First-principles data

According to r2SCAN + SOC, cubic PdIn (Pm-3m) (remark: not checked against measurements) has an electron-phonon coupling parameter of 0.496, a λtr of 0.628 and an ω_log of 8.48 meV.
According to ωB97M-V//ωB97X-D3(BJ), gaseous WF3(NH2) (name: amidotrifluorotungsten) has a ΔE_elec(triplet − singlet) of 0.29 eV.